Computed values

Sr9Cu2Zn4O14 [C2/m, #12], Zn-site vacancy (VZn), site 4i at 0.39 0 0.8
functional: r2SCAN with HSE06 band edges
remark: further charges may be stable
emission FWHM at 300 K for electron capture in charge state -1: 0.53 eV